Computed values

r2SCAN meta-GGA gives tetragonal HgCu2O4 (I4_1/amd, no. 141) an effective mass of conduction electrons within the a–b plane of 1.1 m_e.
r2SCAN meta-GGA gives NaBaP3O9 (P212121) a b-axis electron effective mass of 0.50 m_e, an electron mass parallel to the c-axis of 0.53 m_e and an electron effective mass m_e* along the a direction of 0.53 m_e.
r2SCAN+rVV10 predicts that monoclinic InK2Rb3Br6 (C2/m, no. 12) has a b-axis electron effective mass of 0.38 m_e, an electron mass parallel to the c-axis of 0.69 m_e and an electron effective mass perpendicular to the bc plane of 34 m_e.
r2SCAN meta-GGA predicts that theta-aluminum(III) oxide has an electron mass 36° off the c-axis of 0.39 m_e, a b-axis electron effective mass of 0.40 m_e and an effective mass of conduction electrons along a direction inclined 36° to the reciprocal lattice vector a* of 0.41 m_e.
r2SCAN+rVV10 gives monoclinic C8H8O3 (Cc, no. 9) a b-axis electron effective mass of 2.7 m_e, a conduction-band effective mass at 18° from [10−1] of 7.0 m_e and a conduction-band effective mass at 34° from [101] of 7.4 m_e.
r2SCAN meta-GGA predicts that monoclinic AlCuBa2F9 (P2_1, no. 4) has an electron effective mass m_e* along the a direction of 3.7 m_e.
r2SCAN meta-GGA predicts that hexagonal Rb4P2O7 (P6_3/mmc, no. 194) has an effective mass of conduction electrons within the a–b plane of 0.61 m_e and an electron mass parallel to the c-axis of 0.52 m_e.
r2SCAN+rVV10 predicts that monoclinic NpMgBr6 (C2/m, no. 12) has an effective mass of electrons in the [101] direction of 2.8 m_e.
r2SCAN meta-GGA gives orthorhombic HfCuCsS3 (Cmcm, no. 63) an electron effective mass m_e* along the a direction of 0.27 m_e, an electron mass parallel to the c-axis of 4.9 m_e and a b-axis electron effective mass of 35 m_e.
r2SCAN meta-GGA predicts that trigonal OsAlBaO6 (P312, no. 149) has an effective mass of conduction electrons within the a–b plane of 12 m_e and an electron mass parallel to the c-axis of 7.1 m_e.
r2SCAN+rVV10 predicts that HgGeI4 (C2/m) has an electron mass 6° off the c-axis of 0.36 m_e, a b-axis electron effective mass of 0.52 m_e and an effective mass of conduction electrons along a direction inclined 6° to the reciprocal lattice vector a* of 0.73 m_e.
r2SCAN+rVV10 gives triclinic C15H10BrClO3S (P-1, no. 2) a conduction-band effective mass at 20° from [110] of 5.3 m_e, a conduction-band effective mass at 29° from [1−11] of 9.3 m_e and an electron mass 11° off the c-axis of 11 m_e.
r2SCAN+rVV10 predicts that Cs5S3 (I4/m) has an electron mass parallel to the c-axis of 0.37 m_e.
r2SCAN meta-GGA predicts that rhombohedral BiY2CaO6 (R3, no. 146) has an effective mass of conduction electrons within the a–b plane of 31 m_e and an electron mass parallel to the c-axis of 49 m_e.
r2SCAN meta-GGA gives trigonal ZrAl2Ba3O8 (P-3m1, no. 164) an effective mass of conduction electrons within the a–b plane of 1.6 m_e and an electron mass parallel to the c-axis of 8.4 m_e.
r2SCAN+rVV10 predicts that monoclinic ordered BaI1.5Br0.5 (C2/m, no. 12) has a b-axis electron effective mass of 0.95 m_e, an electron mass 2° off the c-axis of 1.1 m_e and an effective mass of conduction electrons along a direction inclined 2° to the reciprocal lattice vector a* of 2.6 m_e.